compound	case	functional	remark	activation barrier from the adsorbed state [eV]	overall kinetic barrier (largest cumulative energy climb between any state and a later one) [eV]
α-cristobalite SiO2(101) with 4.9 single silanols per nm²	reaction O-AlMe2* + O3 → O-AlMe(OOOMe)* (oxidant's insertion; following O-H* + AlMe3 → O-AlMe2* + CH4; the grafted Al is bonded to one O and one OH of the surface), 1.63 nm² cell	r2SCAN+rVV10	not checked against measurements; a barrierless path may exist; a lower path may exist; one determinant describes ozone poorly; the surface has already gained unpaired spins	0.05	0.05